When Sn3Si7 (R3m) (-1.6% biaxial strain in the (0001) plane) is calculated with DFT-r2SCAN, the strain energy is 6.799 meV atom⁻¹ and the average of the two in-plane principal stresses (tension taken as positive) is -2.879 GPa.

When H4NF (P63mc) (+6.75% shear strain between [1-100] and [0001]) is calculated with DFT-PBE, the average nearest-neighbor distance ⟨d_NN⟩ is 1.151 Å, the minimum distance from F to its nearest neighbors is 1.651 Å and the largest F–ligand distance in the first coordination shell is 1.686 Å.

When NaNbS2 (P63/mmc) is calculated with revPBE (remark: without LO-TO splitting), the top zone-centre optical mode is 400 cm^-1.

When ScGaO3 (R32) (+2.4% biaxial strain in the (0001) plane) is calculated with SevenNet-l3i5 (machine-learned potential), the strain energy is 13.59 meV atom⁻¹ and the average of the two in-plane principal stresses (tension taken as positive) is 8.075 GPa.